At the DFT (r2SCAN) level, cubic Au4In7Pd [P-43m] shows a D(E) averaged from about 0.4 eV below to about 0.4 eV above EF of 0.394 states/eV per atom and a maximum zone-centre phonon frequency ω_max of the modelled cell of 157.3 cm⁻¹.
According to DFT (LDA), B2 AuMg [Pm-3m] has a D(E) averaged from about 0.4 eV below to about 0.4 eV above EF of 0.277 states/eV per atom.